Calculated properties

At the r²SCAN+rVV10 level, Lu-substituted polar orthorhombic HfO2 with Lu on 6.25% of cation sites and 1.56% of the O sites vacant to compensate it ((001) film, +2% biaxial strain, Hf30Lu2O63 SQS cell, single domain, axis 1 = long axis, axis 3 ∥ P (fluorite reference)) (remark: not checked against measurements) shows a piezoelectric constant d33,f of a clamped film (along its normal) of -5.24 pm/V.